rock-salt tin(II) selenide; PBEsol; shear modulus μ 32 GPa; elastic modulus 81 GPa [lab value: SnSe (Pnma): Young's modulus = 26.4 GPa (ultrasonic pulse echo); SnSe (α, Pnma): shear modulus = 16 GPa]
W3Ga (P4/nmm); r2SCAN; shear modulus μ 118 GPa; elastic modulus 306 GPa